{"formula": "ZrSiO4", "sg": "I41/amd", "case": "-1% biaxial strain in the (110) plane", "xc": "r²SCAN-L", "strain energy [meV atom⁻¹]": 2.497, "average in-plane stress (tensile positive) [GPa]": -3.276}
{"formula": "InAl2N3", "sg": "P3m1, #156", "case": "+3% strain along the [0001] axis, no transverse cell relaxation", "xc": "PBEsol+D3(BJ)", "strain energy [meV atom⁻¹]": 12.26, "stress along the uniaxial loading direction (positive for tension) [GPa]": 10.68}
{"formula": "RuIn3", "sg": "P42/mnm", "case": "+1.2% biaxial strain in the (110) plane", "xc": "DFT (PBEsol)", "strain energy [meV atom⁻¹]": 3.456, "average in-plane stress (tensile positive) [GPa]": 2.055}
{"formula": "YTaAs", "sg": "I4/mmm", "case": "+2.25% biaxial strain in the (001) plane, other dimensions held", "xc": "PET-OMAD-S (machine-learned potential)", "strain energy [meV atom⁻¹]": 16.52, "average in-plane stress (tensile positive) [GPa]": 5.757}
{"formula": "Al3GaO4", "sg": "P1", "case": "-1.2% uniaxial strain along [001]", "xc": "SCAN+rVV10", "strain energy [meV atom⁻¹]": 0.984, "stress along the uniaxial loading direction (positive for tension) [GPa]": -1.653}
{"formula": "AgSnGaF6", "sg": "P3, #143", "case": "(0001) plane strained biaxially by +3%", "xc": "r2SCAN meta-GGA", "strain energy [meV atom⁻¹]": 7.649, "average in-plane stress (tensile positive) [GPa]": 2.884}
{"formula": "BaAg2TiF8", "sg": "P2/m, #10", "case": "(100) plane strained biaxially by +0.75%", "xc": "r2SCAN meta-GGA", "strain energy [meV atom⁻¹]": 0.457, "average in-plane stress (tensile positive) [GPa]": 0.610}
{"formula": "K2NiF4-type Ba2ZrO4", "case": "+2% uniaxial strain parallel to [100]", "xc": "rigid-ion Morse (force field)", "strain energy [meV atom⁻¹]": 4.793, "stress along the uniaxial loading direction (positive for tension) [GPa]": 4.362}
{"formula": "Ge2Si", "sg": "Imm2, #44", "case": "-4.5% strain along the [001] axis, no transverse cell relaxation", "xc": "GFN1-xTB (tight binding)", "strain energy [meV atom⁻¹]": 17.22, "stress along the uniaxial loading direction (positive for tension) [GPa]": -5.314}
{"formula": "Ge7Si", "sg": "Cm", "case": "+4.5% shear strain between [100] and [010]", "xc": "r2SCAN meta-GGA", "strain energy [meV atom⁻¹]": 6.804, "shear stress [GPa]": 2.159}
{"formula": "cubic BaSi2", "case": "+1.5% uniaxial strain parallel to [001]", "xc": "vdW-DF3-opt2", "strain energy [meV atom⁻¹]": 0.987, "stress along the uniaxial loading direction (positive for tension) [GPa]": 0.846}
{"formula": "In4P3As", "sg": "P3m1, #156", "case": "+0.8% uniaxial strain parallel to [0001]", "xc": "vdW-DF3-opt2", "strain energy [meV atom⁻¹]": 0.469, "stress along the uniaxial loading direction (positive for tension) [GPa]": 0.751}
{"formula": "H4PbNCl3", "sg": "R3, #146", "case": "sheared by +1.12% between the [1-100] and [0001] axes", "xc": "r²SCAN+SOC", "strain energy [meV atom⁻¹]": 0.073, "shear stress [GPa]": 0.111}
{"formula": "CoInSi", "sg": "P21/m", "case": "+3% biaxial strain in the (010) plane, other dimensions held", "xc": "PET-OMat-S (machine-learned potential)", "strain energy [meV atom⁻¹]": 21.60, "average in-plane stress (tensile positive) [GPa]": 6.645}
{"formula": "In2Al2P3As", "sg": "R3m, #160", "case": "-1% uniaxial strain parallel to [0001]", "xc": "mBEEF", "strain energy [meV atom⁻¹]": 0.899, "stress along the uniaxial loading direction (positive for tension) [GPa]": -1.216}
{"formula": "InSiS3", "sg": "P-31m, #162", "case": "(0001) plane strained biaxially by +1%", "xc": "r²SCAN+D4", "strain energy [meV atom⁻¹]": 2.205, "average in-plane stress (tensile positive) [GPa]": 1.581}
{"formula": "In6As5N", "sg": "P31m, #157", "case": "(10-10) plane strained biaxially by -0.5%", "xc": "r2SCAN meta-GGA", "strain energy [meV atom⁻¹]": 0.434, "average in-plane stress (tensile positive) [GPa]": -0.572}
{"formula": "Rb2AuCuSe2", "sg": "C2/m, #12", "case": "+2% uniaxial strain parallel to [001]", "xc": "r2SCAN meta-GGA", "strain energy [meV atom⁻¹]": 1.557, "stress along the uniaxial loading direction (positive for tension) [GPa]": 0.701}
{"formula": "TeSe3O12", "sg": "P2, #3", "case": "sheared by +3% between the [001] and [010] axes", "xc": "r2SCAN meta-GGA", "strain energy [meV atom⁻¹]": 2.499, "shear stress [GPa]": 2.417}
{"formula": "Cs3RbAu2P2", "sg": "Pm, #6", "case": "(001) plane strained biaxially by +1.5%", "xc": "DFT (PBEsol)", "strain energy [meV atom⁻¹]": 0.666, "average in-plane stress (tensile positive) [GPa]": 0.214}
{"formula": "CsIF6", "sg": "R-3, #148", "case": "(10-10) plane strained biaxially by -1%", "xc": "DFT (PBEsol)", "strain energy [meV atom⁻¹]": 0.292, "average in-plane stress (tensile positive) [GPa]": -0.219}
{"formula": "Cu2TeBr6", "sg": "R-3", "case": "+2.4% uniaxial strain along [1-100]", "xc": "optPBE-vdW", "strain energy [meV atom⁻¹]": 1.284, "stress along the uniaxial loading direction (positive for tension) [GPa]": 0.573}
{"formula": "BaPbI", "sg": "R-3m, #166", "case": "+3% uniaxial strain parallel to [11-20]", "xc": "rVV10", "strain energy [meV atom⁻¹]": 2.279, "stress along the uniaxial loading direction (positive for tension) [GPa]": 0.548}
{"formula": "BaSiF6", "sg": "Fm-3m", "case": "+4.5% biaxial strain in the (001) plane, other dimensions held", "xc": "r²SCAN+D3(BJ)", "strain energy [meV atom⁻¹]": 26.68, "average in-plane stress (tensile positive) [GPa]": 4.098}
{"formula": "ScAlPAs", "sg": "R3m, #160", "case": "(11-20) plane strained biaxially by +0.5%", "xc": "DFT (PBEsol)", "strain energy [meV atom⁻¹]": 0.400, "average in-plane stress (tensile positive) [GPa]": 0.537}
{"formula": "Ag2HgGeTe4", "sg": "I-4, #82", "case": "(001) plane strained biaxially by +1.5%", "xc": "SG4", "strain energy [meV atom⁻¹]": 1.482, "average in-plane stress (tensile positive) [GPa]": 0.536}
{"formula": "ZnIn4N4S", "sg": "R3m, #160", "case": "(0001) plane strained biaxially by -2%", "xc": "DFT (PBEsol)", "strain energy [meV atom⁻¹]": 10.20, "average in-plane stress (tensile positive) [GPa]": -5.146}
{"formula": "ZnGaAsS", "sg": "R3m, #160", "case": "(0001) plane strained biaxially by +0.75%", "xc": "DFT-LDA", "strain energy [meV atom⁻¹]": 1.206, "average in-plane stress (tensile positive) [GPa]": 1.273}
{"formula": "Ca4Po3Te", "sg": "Pm-3m", "case": "+2.4% biaxial strain in the (001) plane", "xc": "DFT (PBEsol)", "strain energy [meV atom⁻¹]": 10.20, "average in-plane stress (tensile positive) [GPa]": 1.939}
{"formula": "epsilon-InSe", "case": "sheared by +1.12% between the [1-100] and [0001] axes", "xc": "DFT-LDA", "strain energy [meV atom⁻¹]": 0.124, "shear stress [GPa]": 0.130}
{"formula": "MgHgBeS3", "sg": "Imm2, #44", "case": "(001) plane strained biaxially by -3%", "xc": "r2SCAN meta-GGA", "strain energy [meV atom⁻¹]": 9.501, "average in-plane stress (tensile positive) [GPa]": -2.558}
{"formula": "Mg2AsP7", "sg": "P1, #1", "case": "(001) plane strained biaxially by +1%", "xc": "DFT-LDA", "strain energy [meV atom⁻¹]": 1.388, "average in-plane stress (tensile positive) [GPa]": 1.113}